Relaxed structures from a DFT study of Cd on Al's site at the Al core of the 90° Shockley partial in AlSb (F-43m)

They can include metastable forms and reference structures, such as a clean host or a free molecule. Learned potentials proposed many of the starting structures, and made any amorphous part.

The defect in the dipole's cell (Al287CdSb288, charge -1), relaxed in r2SCAN:
576
Lattice="21.3824 -21.4636 0.0156 23.9224 21.4636 -0.0279 0 0 17.4789" pbc="T T T"
Sb 22.249 -18.34 0.014
Al 24.752 -17.439 0.016
Sb 24.638 -14.761 0.01
Sb 17.073 -14.744 0.015
Al 19.604 -13.849 0.015
Sb 11.96 -11.169 0.028
Sb 19.564 -11.169 0.013
Al 22.092 -10.28 0.009
Sb 22.127 -7.6 0.011
Sb 29.62 -7.617 0.001
Al 32.131 -6.755 0.023
Al 9.377 -6.657 0.029
Al 24.65 -6.703 0.005
Sb 32.191 -4.077 0.023
Sb 9.285 -3.98 0.034
Sb 24.783 -4.021 0.005
Al 4.152 -3.125 0.008
Al 27.307 -3.114 -0.003
Al 1.231 0.451 0.026
Sb 23.033 3.125 -0.003
Sb 38.588 3.091 0.016
Al 25.566 4.039 -0.002
Al 41.114 4.041 -0.006
Al 18.135 4.084 0.001
Sb 18.206 6.74 0.006
Sb 25.69 6.714 0.001
Sb 33.329 6.655 0.038
Al 20.704 7.616 0
Al 28.225 7.604 0.008
Al 35.873 7.588 0.005
Sb 20.725 10.283 0.006
Sb 28.266 10.284 0.004
Al 15.716 11.119 0.028
Al 23.227 11.186 -0.003
Al 30.8 11.184 0.02
Sb 23.182 13.861 -0.007
Sb 30.773 13.867 0.002
Al 18.18 14.671 -0.008
Al 25.693 14.759 -0.009
Sb 25.562 17.434 -0.023
Al 20.54 18.314 -0.017
Sb 3.778 -0.456 0.094
Al 8.676 0.417 0.067
Al 33.304 3.953 0.092
Sb 15.689 13.779 0.074
Al 34.711 -3.278 0.216
Al 15.099 0.682 0.315
Sb 35.245 -0.668 0.736
Al 12.743 0.697 1.413
Sb 37.89 -0.663 1.935
Sb 13.358 -3.897 1.96
Sb 11.945 3.206 2.036
Al 13.276 -6.566 2.098
Al 15.955 -3.069 2.14
Sb 31.343 -0.5 2.131
Al 26.471 0.466 2.108
Al 7.077 4.066 2.142
Al 14.397 4.157 2.147
Al 9.476 7.632 2.119
Sb 18.488 -18.322 2.196
Al 21.005 -17.421 2.2
Sb 20.875 -14.748 2.196
Sb 28.369 -14.732 2.17
Al 15.758 -13.881 2.2
Al 23.39 -13.858 2.193
Sb 15.75 -11.181 2.194
Sb 23.345 -11.182 2.19
Sb 30.827 -11.179 2.167
Al 33.346 -10.362 2.182
Al 18.291 -10.273 2.198
Al 25.854 -10.28 2.19
Al 10.698 -10.209 2.216
Sb 33.334 -7.713 2.188
Sb 18.329 -7.585 2.206
Sb 25.881 -7.607 2.188
Sb 10.712 -7.501 2.212
Al 20.872 -6.701 2.195
Al 28.392 -6.723 2.182
Sb 5.451 -4.003 2.196
Sb 21.01 -4.02 2.203
Sb 28.493 -4.044 2.181
Al 38.255 -3.306 2.192
Al 31.002 -3.176 2.203
Al 23.552 -3.114 2.186
Sb 16.555 -0.445 2.249
Sb 23.913 -0.446 2.167
Al 19.042 0.439 2.211
Al 42.793 0.476 2.155
Sb 4.612 3.11 2.182
Sb 19.302 3.117 2.187
Sb 26.839 3.13 2.172
Al 37.184 3.903 2.198
Al 21.807 4.024 2.187
Al 29.416 4.003 2.182
Sb 37.135 6.621 2.183
Sb 21.928 6.7 2.186
Sb 29.507 6.691 2.186
Sb 14.456 6.8 2.182
Al 16.967 7.611 2.192
Al 24.438 7.612 2.187
Al 32.063 7.572 2.232
Sb 16.974 10.267 2.208
Sb 24.478 10.29 2.185
Sb 32.094 10.277 2.204
Al 19.469 11.16 2.191
Al 26.999 11.19 2.187
Sb 19.426 13.829 2.191
Sb 26.969 13.87 2.18
Al 21.917 14.74 2.181
Al 29.495 14.781 2.189
Sb 21.792 17.414 2.169
Al 24.281 18.328 2.165
Sb 23.928 21 2.173
Al 35.828 -6.861 2.301
Al 7.976 -3.068 2.255
Al 5.112 0.451 2.253
Sb 34.536 3.04 2.326
Sb 35.791 -4.208 2.428
Sb 7.705 -0.383 2.411
Al 33.79 0.46 2.66
Sb 12.83 -0.334 3.91
Al 38.903 0.459 4.238
Sb 14.497 -7.501 4.342
Cd 12.083 -3.025 4.289
Sb 27.592 -0.454 4.332
Sb 41.487 -0.461 4.277
Al 30.096 0.465 4.259
Sb 15.579 3.139 4.312
Al 41.109 4.032 4.345
Al 10.745 4.114 4.26
Sb 10.721 6.774 4.292
Al 20.541 18.334 4.347
Sb 22.258 -18.336 4.383
Al 24.762 -17.438 4.384
Sb 17.07 -14.755 4.378
Sb 24.633 -14.766 4.377
Al 19.601 -13.857 4.378
Al 27.133 -13.871 4.369
Sb 11.961 -11.174 4.391
Sb 19.566 -11.178 4.376
Sb 27.078 -11.203 4.37
Al 22.093 -10.287 4.374
Al 29.58 -10.328 4.357
Al 14.488 -10.207 4.366
Sb 29.573 -7.673 4.366
Sb 22.13 -7.609 4.372
Al 32.092 -6.895 4.373
Al 24.648 -6.705 4.37
Al 17.061 -6.645 4.385
Al 9.411 -6.548 4.397
Sb 32.088 -4.258 4.364
Sb 39.478 -4.103 4.406
Sb 17.153 -3.958 4.393
Sb 24.778 -4.028 4.365
Sb 9.343 -3.858 4.411
Al 4.133 -3.137 4.385
Al 19.743 -3.108 4.381
Al 27.297 -3.127 4.362
Sb 3.778 -0.464 4.377
Al 1.256 0.459 4.357
Al 15.284 0.46 4.402
Al 22.705 0.452 4.389
Sb 23.043 3.12 4.368
Sb 30.667 3.097 4.394
Sb 38.563 3.118 4.363
Sb 8.253 3.238 4.355
Al 18.071 4.023 4.364
Al 25.577 4.03 4.36
Sb 33.324 6.646 4.444
Sb 18.178 6.695 4.375
Sb 25.699 6.71 4.365
Al 13.215 7.64 4.364
Al 20.681 7.588 4.37
Al 28.234 7.607 4.367
Al 35.874 7.579 4.375
Sb 13.206 10.29 4.373
Sb 20.712 10.259 4.371
Sb 28.279 10.293 4.367
Al 15.725 11.106 4.402
Al 23.214 11.171 4.371
Al 30.813 11.209 4.378
Sb 15.709 13.756 4.446
Sb 23.173 13.847 4.366
Sb 30.812 13.901 4.368
Al 18.181 14.69 4.386
Al 25.681 14.747 4.364
Sb 25.548 17.421 4.353
Sb 20.151 -0.447 4.45
Al 33.291 3.941 4.511
Al 34.508 -3.304 4.606
Al 8.845 0.64 4.695
Sb 34.008 -0.682 5.143
Al 11.226 0.653 5.745
Sb 31.351 -0.67 6.312
Sb 11.912 3.174 6.436
Sb 30.83 -11.183 6.541
Sb 15.77 -11.148 6.545
Sb 21.023 -4.026 6.548
Al 30.954 -3.301 6.536
Sb 37.898 -0.509 6.474
Al 26.456 0.482 6.54
Al 42.776 0.461 6.467
Al 14.406 4.039 6.505
Al 21.793 4.009 6.549
Sb 14.438 6.709 6.532
Al 9.484 7.62 6.492
Sb 26.955 13.849 6.548
Al 21.917 14.745 6.549
Al 29.478 14.751 6.547
Sb 21.795 17.424 6.536
Al 24.286 18.337 6.539
Sb 23.952 21.015 6.511
Sb 18.465 -18.334 6.56
Al 20.988 -17.434 6.566
Sb 20.864 -14.758 6.566
Sb 28.367 -14.726 6.569
Al 23.382 -13.869 6.564
Al 15.801 -13.834 6.561
Sb 23.334 -11.193 6.561
Al 18.309 -10.263 6.559
Al 25.843 -10.296 6.552
Al 33.339 -10.332 6.574
Al 10.698 -10.22 6.576
Sb 33.33 -7.681 6.584
Sb 18.346 -7.584 6.551
Sb 25.861 -7.625 6.556
Sb 10.71 -7.513 6.569
Al 35.836 -6.851 6.64
Al 28.372 -6.761 6.554
Al 20.885 -6.702 6.556
Al 13.274 -6.586 6.576
Sb 28.442 -4.095 6.554
Sb 5.417 -4.04 6.578
Sb 13.35 -3.918 6.616
Al 38.217 -3.192 6.567
Al 7.927 -3.096 6.564
Al 23.563 -3.12 6.552
Al 15.916 -3.049 6.626
Sb 23.936 -0.456 6.563
Al 4.901 0.444 6.604
Al 18.825 0.445 6.622
Sb 4.607 3.122 6.558
Sb 19.275 3.106 6.554
Sb 26.821 3.143 6.554
Al 29.381 4.035 6.553
Al 37.28 4.024 6.583
Al 7.082 4.074 6.564
Sb 21.92 6.689 6.554
Sb 29.494 6.714 6.561
Sb 37.194 6.708 6.558
Al 16.942 7.578 6.561
Al 24.435 7.596 6.551
Al 32.044 7.602 6.6
Sb 16.964 10.241 6.585
Sb 24.473 10.274 6.553
Sb 32.086 10.296 6.57
Al 19.465 11.134 6.557
Al 26.994 11.171 6.553
Sb 19.436 13.8 6.556
Sb 35.803 -4.198 6.718
Sb 7.381 -0.458 6.651
Sb 34.741 3.091 6.701
Sb 16.223 -0.368 6.76
Al 35.47 0.505 7.023
Sb 11.167 -0.441 8.271
Al 11.818 -3.044 8.636
Al 39.15 0.45 8.606
Al 30.356 0.459 8.615
Al 10.753 4.107 8.628
Sb 24.638 -14.761 8.748
Al 27.128 -13.825 8.74
Sb 19.564 -11.168 8.749
Sb 27.092 -11.159 8.739
Al 14.507 -10.271 8.748
Al 22.092 -10.28 8.746
Al 29.602 -10.286 8.725
Sb 14.549 -7.591 8.723
Sb 22.127 -7.6 8.747
Sb 29.62 -7.617 8.739
Al 17.096 -6.69 8.746
Al 24.65 -6.703 8.743
Sb 39.47 -4.131 8.725
Sb 17.247 -4.014 8.745
Sb 24.782 -4.022 8.741
Al 19.803 -3.129 8.748
Al 27.307 -3.114 8.734
Sb 20.171 -0.466 8.736
Sb 27.765 -0.453 8.66
Sb 41.652 -0.469 8.687
Al 22.693 0.458 8.724
Sb 8.313 3.111 8.72
Sb 23.032 3.124 8.738
Sb 30.699 3.116 8.711
Sb 15.636 3.261 8.728
Al 25.565 4.038 8.739
Al 41.114 4.042 8.731
Al 18.127 4.077 8.739
Sb 18.202 6.734 8.747
Sb 25.689 6.713 8.742
Sb 10.713 6.761 8.678
Al 13.22 7.599 8.714
Al 20.701 7.612 8.741
Al 28.224 7.603 8.748
Al 35.873 7.587 8.744
Sb 13.212 10.252 8.726
Sb 20.723 10.28 8.747
Sb 28.265 10.283 8.744
Al 23.225 11.184 8.738
Sb 23.181 13.86 8.736
Sb 30.772 13.865 8.74
Al 18.179 14.671 8.732
Al 25.692 14.757 8.735
Sb 25.559 17.433 8.731
Al 20.54 18.313 8.724
Sb 22.249 -18.34 8.753
Al 24.752 -17.439 8.753
Sb 17.073 -14.744 8.751
Al 19.603 -13.849 8.753
Sb 11.96 -11.171 8.764
Al 32.13 -6.755 8.761
Al 9.376 -6.66 8.757
Sb 32.191 -4.077 8.761
Sb 9.279 -3.984 8.757
Al 4.148 -3.125 8.769
Sb 3.779 -0.455 8.833
Al 8.68 0.417 8.791
Al 1.231 0.452 8.767
Sb 38.588 3.091 8.754
Al 33.304 3.952 8.831
Sb 33.329 6.654 8.778
Al 15.716 11.117 8.769
Al 30.799 11.182 8.757
Sb 15.688 13.778 8.815
Al 34.711 -3.278 8.954
Al 15.101 0.667 9.046
Sb 35.244 -0.667 9.474
Al 12.733 0.652 10.13
Sb 37.889 -0.663 10.674
Sb 13.326 -3.893 10.78
Al 26.474 0.466 10.847
Sb 11.943 3.167 10.79
Sb 18.489 -18.323 10.933
Al 21.005 -17.421 10.938
Sb 20.876 -14.749 10.933
Sb 28.367 -14.731 10.908
Al 15.761 -13.892 10.941
Al 23.391 -13.859 10.93
Sb 15.757 -11.195 10.938
Sb 23.346 -11.183 10.927
Sb 30.826 -11.178 10.907
Al 33.345 -10.361 10.921
Al 18.296 -10.28 10.939
Al 25.854 -10.281 10.927
Sb 33.333 -7.712 10.927
Sb 18.337 -7.592 10.945
Sb 25.882 -7.607 10.925
Sb 10.711 -7.514 10.942
Al 20.88 -6.705 10.936
Al 28.392 -6.722 10.919
Al 13.271 -6.596 10.861
Sb 21.024 -4.024 10.944
Sb 28.494 -4.044 10.918
Al 38.253 -3.306 10.931
Al 31.003 -3.176 10.941
Al 15.972 -3.073 10.902
Al 23.563 -3.115 10.927
Sb 31.344 -0.5 10.87
Sb 23.917 -0.446 10.906
Al 42.792 0.475 10.894
Sb 4.611 3.111 10.921
Sb 19.297 3.115 10.927
Sb 26.84 3.13 10.911
Al 37.185 3.901 10.937
Al 21.805 4.024 10.927
Al 29.417 4.004 10.921
Al 7.075 4.068 10.876
Al 14.387 4.144 10.886
Sb 37.136 6.618 10.921
Sb 21.927 6.7 10.927
Sb 29.508 6.692 10.926
Sb 14.45 6.789 10.923
Al 9.475 7.633 10.859
Al 16.962 7.603 10.932
Al 24.438 7.613 10.927
Sb 16.971 10.26 10.949
Sb 24.482 10.292 10.926
Sb 32.094 10.277 10.942
Al 19.466 11.156 10.931
Al 27.003 11.195 10.927
Sb 19.424 13.825 10.932
Sb 26.978 13.876 10.922
Al 21.915 14.739 10.922
Al 29.505 14.788 10.927
Sb 21.788 17.412 10.912
Al 24.276 18.327 10.912
Sb 23.927 21 10.913
Al 10.699 -10.224 10.954
Al 35.827 -6.861 11.041
Sb 5.491 -3.993 10.95
Al 8.027 -3.046 10.981
Sb 16.55 -0.45 10.991
Al 19.043 0.439 10.955
Al 5.112 0.454 10.99
Al 32.063 7.571 10.972
Sb 7.714 -0.37 11.146
Sb 34.537 3.039 11.066
Sb 35.789 -4.208 11.167
Al 33.79 0.46 11.399
Sb 12.772 -0.403 12.671
Al 12.176 -3.004 13.009
Sb 41.485 -0.46 13.017
Al 30.098 0.465 12.998
Al 38.902 0.458 12.977
Al 10.744 4.112 12.999
Sb 10.72 6.772 13.03
Sb 22.259 -18.336 13.122
Al 24.762 -17.437 13.123
Sb 17.074 -14.764 13.117
Sb 24.632 -14.765 13.116
Al 19.604 -13.861 13.118
Al 27.132 -13.871 13.108
Sb 11.963 -11.181 13.131
Sb 19.571 -11.183 13.116
Sb 27.077 -11.203 13.109
Al 22.097 -10.291 13.113
Al 29.577 -10.324 13.094
Al 14.493 -10.229 13.107
Sb 29.571 -7.67 13.105
Sb 22.136 -7.613 13.112
Sb 14.511 -7.522 13.084
Al 32.091 -6.893 13.112
Al 17.075 -6.657 13.126
Al 24.653 -6.706 13.109
Al 9.459 -6.537 13.134
Sb 32.087 -4.257 13.103
Sb 39.473 -4.104 13.145
Sb 17.176 -3.968 13.136
Sb 24.787 -4.03 13.105
Sb 9.484 -3.807 13.138
Al 4.148 -3.134 13.124
Al 19.765 -3.109 13.121
Al 27.304 -3.127 13.101
Sb 3.781 -0.462 13.115
Sb 27.595 -0.454 13.071
Al 15.273 0.419 13.149
Al 1.256 0.459 13.095
Al 22.712 0.454 13.128
Sb 15.554 3.109 13.051
Sb 23.047 3.123 13.107
Sb 30.668 3.097 13.133
Sb 38.563 3.116 13.103
Sb 8.247 3.251 13.095
Al 18.055 4.003 13.104
Al 25.581 4.035 13.099
Al 41.111 4.026 13.085
Sb 18.169 6.679 13.115
Sb 25.706 6.717 13.105
Al 13.214 7.639 13.103
Al 20.673 7.58 13.109
Al 28.241 7.619 13.106
Al 35.875 7.572 13.115
Sb 13.205 10.289 13.112
Sb 20.71 10.253 13.11
Sb 28.293 10.309 13.107
Al 15.724 11.105 13.141
Al 23.213 11.169 13.11
Al 30.831 11.23 13.118
Sb 23.174 13.846 13.106
Sb 30.841 13.935 13.107
Al 18.179 14.69 13.126
Al 25.684 14.748 13.103
Sb 25.559 17.422 13.093
Al 20.535 18.334 13.087
Sb 20.157 -0.447 13.191
Sb 33.325 6.645 13.184
Sb 15.707 13.755 13.186
Al 34.507 -3.304 13.345
Al 33.291 3.94 13.251
Al 8.831 0.658 13.436
Sb 34.008 -0.682 13.883
Al 11.188 0.644 14.532
Sb 31.351 -0.669 15.052
Sb 37.898 -0.509 15.214
Al 42.776 0.46 15.206
Sb 11.914 3.167 15.169
Al 14.408 4.035 15.249
Al 9.48 7.627 15.226
Sb 23.952 21.014 15.249
Sb 18.465 -18.335 15.301
Al 20.989 -17.435 15.306
Sb 20.864 -14.759 15.307
Sb 28.365 -14.723 15.309
Al 23.382 -13.87 15.304
Al 15.804 -13.845 15.3
Sb 15.778 -11.162 15.283
Sb 23.335 -11.194 15.303
Sb 30.828 -11.177 15.277
Al 18.314 -10.269 15.298
Al 25.844 -10.296 15.293
Al 33.337 -10.331 15.312
Al 10.7 -10.227 15.317
Sb 33.329 -7.679 15.323
Sb 18.353 -7.59 15.293
Sb 25.863 -7.626 15.298
Sb 10.711 -7.518 15.317
Al 28.373 -6.76 15.294
Al 20.892 -6.705 15.295
Al 13.267 -6.595 15.291
Sb 28.444 -4.095 15.296
Sb 5.466 -4.027 15.3
Sb 21.037 -4.03 15.286
Sb 13.317 -3.889 15.268
Al 30.955 -3.301 15.277
Al 38.215 -3.191 15.307
Al 7.989 -3.069 15.311
Al 23.574 -3.12 15.29
Al 15.93 -3.038 15.345
Sb 23.942 -0.455 15.301
Al 4.897 0.444 15.345
Al 26.46 0.483 15.278
Sb 4.606 3.122 15.298
Sb 19.275 3.107 15.292
Sb 26.823 3.145 15.293
Al 21.795 4.011 15.287
Al 29.382 4.037 15.292
Al 37.279 4.023 15.323
Al 7.079 4.077 15.311
Sb 14.435 6.706 15.269
Sb 21.921 6.691 15.292
Sb 29.495 6.717 15.3
Sb 37.194 6.706 15.299
Al 16.94 7.575 15.3
Al 24.437 7.6 15.289
Al 32.046 7.603 15.339
Sb 16.963 10.239 15.323
Sb 24.478 10.279 15.292
Sb 32.088 10.3 15.311
Al 19.464 11.132 15.296
Al 27 11.178 15.292
Sb 19.435 13.798 15.294
Sb 26.966 13.857 15.285
Al 21.916 14.745 15.287
Al 29.492 14.762 15.287
Sb 21.792 17.424 15.272
Al 24.283 18.337 15.272
Al 35.835 -6.851 15.379
Sb 7.384 -0.447 15.396
Al 18.832 0.447 15.36
Sb 34.741 3.09 15.441
Sb 35.801 -4.198 15.458
Sb 16.224 -0.364 15.508
Al 35.47 0.504 15.763
Sb 11.171 -0.432 17.046
Al 39.15 0.45 17.346
Sb 14.547 -7.585 17.444
Al 11.824 -3.04 17.368
Sb 27.765 -0.453 17.401
Sb 41.653 -0.468 17.427
Al 30.356 0.459 17.354
Al 10.749 4.12 17.358
Sb 10.71 6.772 17.408
Al 27.127 -13.824 17.482
Sb 27.092 -11.159 17.481
Al 14.506 -10.267 17.47
Al 29.602 -10.286 17.465
Al 17.095 -6.687 17.479
Sb 39.47 -4.13 17.464
Sb 17.246 -4.011 17.472
Al 19.803 -3.129 17.473
Sb 20.175 -0.466 17.472
Al 22.696 0.458 17.46
Sb 8.314 3.113 17.462
Sb 30.699 3.116 17.451
Sb 15.647 3.27 17.467
Al 13.22 7.601 17.452
Sb 13.212 10.254 17.463
